DFT results

HSE06 hybrid DFT predicts that Zr on La's site in LaMg3Bi3 (R-3) has an ε(1+/0) − E_v of 0.42 eV, an E_c − ε(1+/0) of 0.63 eV, an ε(0/1-) − E_v of 0.89 eV and an E_c − ε(0/1-) of 0.16 eV.
HSE06 hybrid DFT gives monoclinic CaMn5O7 (#11) a highest Mn on-site moment magnitude within atom-centered spheres of 4.17 μ_B.
HSE06 hybrid DFT predicts that MgGeP2(001) with an InGaP2(001) [zincblende (100)] overlayer (remark: not checked against measurements) has a barrier height for electrons going from MgGeP2 to InGaP2 of -0.01 eV.
r2SCAN+SOC gives holes in Bi3InSe6 (R3m) (remark: The undoped crystal's own electrons and holes change the coefficient by 10 μV/K or more up to 10¹⁸ per cm³ at 300 K, up to 10¹⁹ at 600 K and up to 10²⁰ at 900 K, and the second set's often at heavier doping and lower temperature too. Those values, of which some even have their sign reversed, hang on the gap, and on giving electrons and holes the same relaxation time. r2SCAN usually makes a gap too narrow. HSE06 gives these bands a gap of 0.29 eV) a S at carrier concentration 1e+19 cm⁻³ and T = 900 K of 19 μV K⁻¹.
r2SCAN+SOC gives orthorhombic Sr2YGaCr2O7 (#46) an orbital moment of Cr for c-axis magnetisation of -0.013 μ_B.
r2SCAN meta-GGA gives the Mössbauer hyperfine parameters of 197Au in rhombohedral MgAu6Zn8 (#148) a gold quadrupole splitting Δ of -1.10 mm/s, an electric field gradient (EFG) V_zz at gold nuclei of -10.2 ×10²¹ V/m² and an asymmetry parameter of the electric field gradient at Au of 0.33.
r2SCAN meta-GGA predicts that NASICON-type BaZr4(PO4)6 (temp. 300 K) has a median group velocity of heat-carrying phonons of 1.9 km/s and a median relaxation time of heat-carrying phonons of 1.4 ps.
r2SCAN meta-GGA gives the Mössbauer hyperfine parameters of 193Ir in monoclinic Sc8IrAg2 (#12) an iridium quadrupole splitting Δ of -2.57 mm/s, an electric field gradient (EFG) V_zz at iridium nuclei of -16.7 ×10²¹ V/m² and an asymmetry parameter of the electric field gradient at Ir of 0.05.
r2SCAN with HSE06 band edges predicts that a K dopant on a Ba site in tetragonal BaSm2PtO5 (#127) (under the most favorable growth conditions for the defect) (remark: further charges may be stable) has a formation energy at the VBM for charge state 0 of 0.59 eV.
r2SCAN+SOC gives tetragonal La2FeIr3P4 (#115) an orbital moment of Fe for c-axis magnetisation of 0.031 μ_B.
HSE06 hybrid DFT predicts that CeBr3 (Cmcm) has a theoretical E_g^dir of 3.95 eV.
r2SCAN meta-GGA predicts that tetragonal CeMg (#123) has an energy above hull (E_hull) of 44 meV per atom.